GaAs–MgS heterointerface (substrate: GaAs(110)) | HSE06 with spin–orbit coupling (remark: this method failed a lab check: barrier for electrons) | conduction band step from the first layer to the second layer: 0.534 eV
Zn0.4375Cd0.5625Se–Zn0.3125Cd0.1875Mg0.5Se heterointerface (substrate: InP(001)) | HSE06 with spin–orbit coupling | conduction band step from the first layer to the second layer: 0.561 eV | valence band step from the second layer to the first layer: 0.379 eV | theoretical energy gap of the first layer: 1.68 eV | theoretical energy gap of the second layer: 2.62 eV
Ge0.875Sn0.125–Si0.75Ge0.21875Sn0.03125 heterointerface (substrate: Ge0.9Sn0.1(110)) | HSE06 with spin–orbit coupling | conduction band step from the first layer to the second layer: -0.0738 eV | valence band step from the second layer to the first layer: 0.456 eV | theoretical energy gap of the first layer: 0.295 eV | theoretical energy gap of the second layer: 0.677 eV
GaAs0.5P0.5–Zn0.75Mg0.25S0.25Se0.75 heterointerface (substrate: Ge(110)) | HSE06 with spin–orbit coupling (remark: this method failed a lab check: barrier for electrons) | conduction band step from the first layer to the second layer: -0.0626 eV
AgNbO3–CaSnO3 heterointerface (substrate: AgNbO3(001)) | a dielectric-dependent hybrid with spin–orbit coupling (remark: this method failed a lab check: barrier for electrons) | conduction band step from the first layer to the second layer: 1.28 eV
BiGaO3–NaSbO3 heterointerface (substrate: LaGaO3(001)) | a dielectric-dependent hybrid with spin–orbit coupling (remark: this method failed a lab check: barrier for electrons) | conduction band step from the first layer to the second layer: -1.53 eV
In0.625Ga0.375As–In0.75Ga0.25P heterointerface (substrate: In0.75Ga0.25P(001)) | HSE06 with spin–orbit coupling | conduction band step from the first layer to the second layer: 0.415 eV | valence band step from the second layer to the first layer: 0.582 eV | theoretical energy gap of the first layer: 0.571 eV | theoretical energy gap of the second layer: 1.57 eV
In0.375Ga0.625As0.875Sb0.125–In0.625Al0.1875Ga0.1875As heterointerface (substrate: InP(001)) | HSE06 with spin–orbit coupling | conduction band step from the first layer to the second layer: 0.0891 eV | valence band step from the second layer to the first layer: 0.266 eV | theoretical energy gap of the first layer: 0.502 eV | theoretical energy gap of the second layer: 0.856 eV
InAs–In0.0625Al0.9375As heterointerface (substrate: InP(110)) | HSE06 with spin–orbit coupling | conduction band step from the first layer to the second layer: 0.883 eV | valence band step from the second layer to the first layer: 0.539 eV | theoretical energy gap of the first layer: 0.375 eV | theoretical energy gap of the second layer: 1.80 eV
β-Ga2O3/β-Al1.5Ga0.5O3 on β-Al1.25Ga0.75O3(010) | a dielectric-dependent hybrid with spin–orbit coupling | conduction band step from the first layer to the second layer: 1.58 eV | theoretical energy gap of the first layer: 5.26 eV | theoretical energy gap of the second layer: 7.00 eV
In0.3125Ga0.6875As0.25Sb0.75/In0.25Al0.75As0.125Sb0.875 on GaSb(001) | HSE06 with spin–orbit coupling | conduction band step from the first layer to the second layer: 0.822 eV | valence band step from the second layer to the first layer: 0.240 eV | theoretical energy gap of the first layer: 0.313 eV | theoretical energy gap of the second layer: 1.37 eV
β-Ga2O3–β-Al1.5Ga0.5O3 heterointerface (substrate: β-Al0.75Ga1.25O3(−201)) | a dielectric-dependent hybrid with spin–orbit coupling | conduction band step from the first layer to the second layer: 1.25 eV | theoretical energy gap of the first layer: 5.21 eV | theoretical energy gap of the second layer: 6.86 eV
Si0.1875Ge0.8125–Si heterointerface (substrate: Si0.875Ge0.125(110)) | HSE06 with spin–orbit coupling | conduction band step from the first layer to the second layer: -0.227 eV | valence band step from the second layer to the first layer: 0.818 eV | theoretical energy gap of the first layer: 0.497 eV | theoretical energy gap of the second layer: 1.09 eV
NaNbO3–AgNbO3 heterointerface (substrate: SrTiO3(001)) | a dielectric-dependent hybrid with spin–orbit coupling (remark: this method failed a lab check: barrier for electrons) | conduction band step from the first layer to the second layer: -0.293 eV
In0.1875Ga0.8125As0.6875Sb0.3125–Al0.4375Ga0.5625As0.4375Sb0.5625 heterointerface (substrate: InP(001)) | HSE06 with spin–orbit coupling | conduction band step from the first layer to the second layer: 0.683 eV | valence band step from the second layer to the first layer: 0.0315 eV | theoretical energy gap of the first layer: 0.569 eV | theoretical energy gap of the second layer: 1.28 eV
GaP0.375Sb0.625–AlAs0.5P0.5 heterointerface (substrate: GaAs(001)) | HSE06 with spin–orbit coupling | conduction band step from the first layer to the second layer: -0.408 eV | valence band step from the second layer to the first layer: 1.41 eV | theoretical energy gap of the first layer: 0.919 eV | theoretical energy gap of the second layer: 1.92 eV